Computed values

Task: estimate the PBEsol on HSE06 geometries result for a technetium atom occupying a hafnium lattice site in monoclinic HfO2 (charge +2, spin 1/2, about C1 symmetry, nucleus: O with 1 Tc at 1.98 Å and 2 Hf at 2.10 to 2.12 Å, 1.98 Å from the atom with the most spin).
Answer: isotropic ¹⁷O hyperfine coupling a -0.32 MHz, axial ¹⁷O hyperfine coupling b (A∥ = a + 2b) -4.34 MHz, quadrupole coupling eQVzz/h of ¹⁷O -4.56 MHz and net spin on the atom (in its Voronoi cell) 0.021 electrons

Q: What does r²SCAN on HSE06 geometries give for an osmium atom occupying an aluminum lattice site in sapphire (Al2O3) (charge +2, spin 3/2, about C3 symmetry, nucleus: O with 3 Al at 1.90 to 2.07 Å and 1 Os at 1.91 Å, 1.91 Å from the atom with the most spin, mean of 3 alike) (remark: in a test radical the isotropic part was over 25% off the all-electron value)?
A: The isotropic ¹⁷O hyperfine coupling a is -8.63 MHz and the axial ¹⁷O hyperfine coupling b (A∥ = a + 2b) is 4.83 MHz.